Vacancy-type Frank partial with interstitial Zr at its core, in Si (Fd-3m, #227) (Burgers vector 1/3⟨111⟩, line along ⟨110⟩, fault plane (111), core structure: 5/7 ring, with every atom fourfold, one defect per 15.4 Å of line) was studied in HSE06 on r2SCAN geometries (remark: not checked against measurements), where its stable q (core site, E_F − E_V = E_g/2) equals 0.00 e, its equilibrium charge state q in the bulk for E_F = E_VBM + E_g/2 equals 1 e, its (+1/0) transition level above the bulk valence band maximum for the defect at the dislocation core equals 0.35 eV, its bulk defect level (+3/+2) above E_v equals 0.01 eV, its bulk defect level (+2/+1) above E_v equals 0.16 eV and its bulk defect level (+1/0) above E_v equals 0.95 eV.